SrV3(BO3)4 (P1, no. 1) was studied in r²SCAN+U, where its modulus of elasticity in shear equals 66.7 GPa, its Young's modulus E equals 176 GPa, its lateral contraction ratio ν equals 0.32, its volumetric mass density equals 3.90 g/cc, its bulk modulus under hydrostatic loading equals 151 GPa and its Ranganathan–Ostoja-Starzewski anisotropy index equals 1.5.
CoRhGe (P4/nmm, no. 129) was studied in r2SCAN, where its modulus of elasticity in shear equals 53.6 GPa, its Young's modulus E equals 147 GPa, its lateral contraction ratio ν equals 0.38, its volumetric mass density equals 9.77 g/cc, its bulk modulus under hydrostatic loading equals 197 GPa and its Ranganathan–Ostoja-Starzewski anisotropy index equals 4.0.
Sc2BC2 (I4/mmm, no. 139) was studied in r2SCAN, where its modulus of elasticity in shear equals 77.7 GPa, its Young's modulus E equals 198 GPa, its lateral contraction ratio ν equals 0.28, its volumetric mass density equals 3.50 g/cc, its bulk modulus under hydrostatic loading equals 147 GPa and its Ranganathan–Ostoja-Starzewski anisotropy index equals 3.4.
Within r2SCAN, PrCuIn (P-62m, no. 189) is found to have a modulus of elasticity in shear of 30.7 GPa, a Young's modulus E of 80.7 GPa, a lateral contraction ratio ν of 0.31, a volumetric mass density of 7.74 g/cc, a bulk modulus under hydrostatic loading of 72.3 GPa and a Ranganathan–Ostoja-Starzewski anisotropy index of 1.3.
Within r2SCAN, Gd4PdCd (F-43m, no. 216) is found to have a modulus of elasticity in shear of 24.0 GPa, a Young's modulus E of 62.9 GPa, a lateral contraction ratio ν of 0.31, a volumetric mass density of 8.50 g/cc, a bulk modulus under hydrostatic loading of 54.6 GPa and a Ranganathan–Ostoja-Starzewski anisotropy index of 0.01.
Sc5Pd4Zn (P4/mmm, no. 123) was studied in r2SCAN, where its modulus of elasticity in shear equals 35.4 GPa, its Young's modulus E equals 96.1 GPa, its lateral contraction ratio ν equals 0.36, its volumetric mass density equals 6.61 g/cc, its bulk modulus under hydrostatic loading equals 111 GPa and its Ranganathan–Ostoja-Starzewski anisotropy index equals 0.85.
Within r2SCAN, Ti2VS4 (C2/m, no. 12) is found to have a modulus of elasticity in shear of 60.5 GPa, a Young's modulus E of 145 GPa, a lateral contraction ratio ν of 0.20, a volumetric mass density of 3.82 g/cc, a bulk modulus under hydrostatic loading of 81.0 GPa and a Ranganathan–Ostoja-Starzewski anisotropy index of 0.30.
Within r2SCAN, Sc3NiGa2Al3 (P-62m, no. 189) is found to have a modulus of elasticity in shear of 82.5 GPa, a Young's modulus E of 196 GPa, a lateral contraction ratio ν of 0.19, a volumetric mass density of 4.49 g/cc, a bulk modulus under hydrostatic loading of 105 GPa and a Ranganathan–Ostoja-Starzewski anisotropy index of 0.22.